Li2ThI6 [P-31m, trigonal] by r2SCAN+rVV10 => net magnetization 0.00 μB/atom
Mg14InPb [P4/mmm, tetragonal] by r²SCAN => net magnetization 0.00 μB/atom
SnSi23O48 [Cmmm, orthorhombic] by r2SCAN0 => net magnetization 0.00 μB/atom
HgSbF7 [Pnma, orthorhombic] by r2SCAN+rVV10 => net magnetization 0.00 μB/atom
Li3RhH(C6H3O3N)(C6H4O3N)3·4H2O [P1] by r2SCAN+D4 => net magnetization 0.00 μB/atom
TiSi2N4 [P-3m1] by HSE => net magnetization 0.00 μB/atom
Sc2ZrRu2CuAg [I4mm, tetragonal] by r²SCAN => net magnetization 0.00 μB/atom
BiSbO3 [Imma, orthorhombic] by r²SCAN => net magnetization 0.00 μB/atom
W5As [P4/nmm, tetragonal] by r²SCAN => net magnetization 0.00 μB/atom
K2MoTe2 [Cmce, orthorhombic] by r²SCAN => net magnetization 0.00 μB/atom
ordered In0.25Ga0.75Sb [Pmn2_1, orthorhombic] by r2SCAN+rVV10 => net magnetization 0.00 μB/atom
CsBa6Zr7O21 [P63/mmc] by r²SCAN (remark: the magnetic order is undecided) => net magnetization 0.03 μB/atom
Sr3LaH9 [Pmma, orthorhombic] by r²SCAN => net magnetization 0.00 μB/atom
Hf2GaAl [P4/mmm] by r²SCAN => net magnetization 0.00 μB/atom
Cd3Zn7Cl16 [P-1] by r2SCAN+rVV10 => net magnetization 0.00 μB/atom
TiW7As2 [Pmma, orthorhombic] by r²SCAN => net magnetization 0.00 μB/atom
Mg2InAsTe2 [Cmc2_1, orthorhombic] by r2SCAN+rVV10 => net magnetization 0.00 μB/atom
CaVO(PO4) [C2/c, monoclinic] by r2SCAN+U (remark: the magnetic order is undecided) => net magnetization 0.00 μB/atom
Ag2CdGeTe2Se2 [C2, monoclinic] by r2SCANh => net magnetization 0.00 μB/atom
La3Pd2 [R-3] by r²SCAN => net magnetization 0.00 μB/atom
HfZr3Pd2 [P4mm] by r²SCAN => net magnetization 0.00 μB/atom
LaNi8P24 [Pm-3] by r²SCAN => net magnetization 0.00 μB/atom
CsTaAs2 [I-42d, tetragonal] by r2SCAN+rVV10 => net magnetization 0.00 μB/atom
ZnAl2As2Te [Cc, monoclinic] by r²SCAN => net magnetization 0.00 μB/atom
AgMg26Se26I [F-43m, cubic] by HSEsol => net magnetization 0.00 μB/atom
Zr3Ta8C7 [P-3m1, trigonal] by GGA-PBEsol => net magnetization 0.00 μB/atom
Co6NbTe3 [P2_1/m, monoclinic] by r²SCAN (remark: the magnetic order is undecided) => net magnetization 0.32 μB/atom
Ti3W [P2_1/m, monoclinic] by r²SCAN => net magnetization 0.00 μB/atom
Ta6RhTe [Cmcm, orthorhombic] by GGA-PBEsol => net magnetization 0.00 μB/atom
Mg3Ga6As8 [P3m1] by r²SCAN => net magnetization 0.00 μB/atom
Sc3AsSe3 [I4_132, cubic] by r²SCAN => net magnetization 0.00 μB/atom
Mn8CoPt7 [I4/mmm] by r²SCAN => net magnetization 0.04 μB/atom